Simulation summary

[DFT-HSE06] Ba2Hg6Sc3CrOs4O24 (R-3): calculated minimum direct energy gap = 1.46 eV
[r²SCAN+U] CoCu5Ca2O8 (P-4m2, tetragonal): shear modulus μ = 67 GPa, elastic modulus = 178 GPa
[HSE06+D3] Ta2CoO7 (C2/m, monoclinic): calculated bandgap = 2.84 eV
[r²SCAN+rVV10] W2SnZrN6 (C2/c, monoclinic): total magnetic moment per atom = 0.00 Bohr magnetons per atom
[DFT-r2SCAN] Na2Ba2GaGe2 (C2/m): theoretical density = 4.13 g/cc, cohesive energy per atom = 2.85 eV atom⁻¹, DOS at the Fermi level = 0.642 per eV per atom
[DFT-r2SCAN] Hf3InN5 (P2_1/m, monoclinic): total magnetic moment per atom = 0.00 Bohr magnetons per atom
[DFT-HSE06] CdSrCs4Te4 (I222, orthorhombic): calculated minimum direct energy gap = 2.98 eV
[r²SCAN+U+rVV10] MnCs3Cl5 (I4/mcm, tetragonal) (remark: the magnetic order is undecided): total magnetic moment per atom = 0.00 Bohr magnetons per atom
[DFT-r2SCAN] Fe2Se3(0001) surface (R-3c, rhombohedral): work function Φ = 5.50 eV
[r²SCAN+rVV10] NbPd3Te3 (Amm2): total magnetic moment per atom = 0.00 Bohr magnetons per atom
[derived from DFT (r²SCAN)] Li6BeV3O3H6F23 (R3), start: r²SCAN: band gap of the r2SCAN starting point for G0W0 = 3.93 eV
[DFT-r2SCAN] FeScAs2 (P3m1, trigonal): compression modulus = 70 GPa
[r²SCAN+rVV10] Ga2GeTe4 (Pnma): ΔHf = -0.18 eV atom⁻¹
[DFT-HSE06] Fe5YO8 (F-43m, cubic): calculated bandgap = 0.00 eV
[DFT-r2SCAN] PrCo2Al8 (Pbam): theoretical density = 4.45 g/cc, energy above the lowest-energy combination of other phases = -5 meV atom⁻¹, DOS at the Fermi level = 0.36 per eV per atom
[DFT-r2SCAN] CaSiAs2S6 (P1, triclinic): V/N = 25.8 Å3/atom
[r²SCAN+U+rVV10] Co8TeO10 (I-4m2, tetragonal): total magnetic moment per atom = 0.00 Bohr magnetons per atom
[r²SCAN+rVV10] VIr2O7 (P-1, triclinic): theoretical density = 8.76 g/cc, energy above the lowest-energy combination of other phases = 39 meV atom⁻¹, cohesive energy per atom = 5.44 eV atom⁻¹, DOS at the Fermi level = 0.33 per eV per atom
[a test of r²SCAN+U's magnetic order (no splitting calculated)] Co2O3 (R-3c): average altermagnetic spin splitting (HSE06) = 0.000 eV
[DFT-r2SCAN] In2Mn3Cr3 (P4/mmm, tetragonal): ΔHf = 0.05 eV atom⁻¹
[r²SCAN+rVV10] Pb2PoS (P6_3/mmc, hexagonal): ΔHf = -0.41 eV atom⁻¹
[DFT-r2SCAN] Pb4Mn19As10 (P-3m1, trigonal): V/N = 19.3 Å3/atom
[DFT-r2SCAN] V5MnN3H (Cm, monoclinic): total magnetic moment per atom = 0.00 Bohr magnetons per atom
[DFT-r2SCAN] Cr2MnNa2Se6 (C2/m, monoclinic): V/N = 22.2 Å3/atom